Calculated properties

gaseous AlMe(OtBu) (name: (tert-butoxo)(methyl)aluminium) was studied in B2GP-PLYP-D3(BJ)//ωB97X-D3(BJ) (remark: not checked against measurements), where its vertical ionization energy equals 6.99 eV, its adiabatic ionization energy equals 6.12 eV, its vertical electron affinity equals 0.67 eV, its adiabatic electron affinity equals 0.97 eV and its anion vertical detachment energy equals 1.22 eV.
Within B2GP-PLYP-D3(BJ)//ωB97X-D3(BJ), gaseous [AlMe2(OiPr)]2 (name: isopropoxodimethylaluminium dimer) (remark: not checked against measurements) is found to have a vertical ionization energy of 8.68 eV and an adiabatic ionization energy of 8.06 eV.